{"compound": "amorphous InGaZnO_x (In/Ga/Zn molar ratio 3/1/1)", "system": "In atom (bonded to 5 O at 2.10 to 2.27 Å), undefected host, quenched structure no. 3", "method": "LAK on r²SCAN geometries", "remark": "such values missed their lab check, which had only other elements; a learned potential made the glass", "nuclear quadrupole interaction constant C_Q(¹¹⁵In) [MHz]": 182}
{"compound": "gas-phase dissociative electron attachment e⁻ + SnCl4(NCMe) → SnCl3(NCMe) + Cl⁻", "system": "NCMe: acetonitrile", "method": "r²SCAN-D4//ωB97X-D3(BJ)", "remark": "not checked against measurements", "thermodynamic energy threshold E_thr at 0 K [eV]": -0.20}
{"compound": "single Ga adatom on free-standing pristine graphene", "method": "HSE06+rVV10 on r²SCAN+rVV10 geometries", "remark": "not checked against measurements", "out-of-plane migration barrier through the layer from the landing site [eV]": 10.50}
{"compound": "WSi2", "space_group": "I4/mmm", "system": "Au dissolved, element-rich limits at μ_i = μ_i(pure element) or where a vacancy formation energy reaches zero, other compounds neglected", "method": "optB86b-vdW on r²SCAN geometries", "remark": "not checked against measurements; may not be converged with the cell's size; this route is in doubt", "equilibrium activation energy for diffusion by the interstitial mechanism, relative to its most stable site (W-rich limit) [eV]": 5.65, "equilibrium activation energy for diffusion by the interstitial mechanism, relative to its most stable site (Si-rich limit) [eV]": 5.19}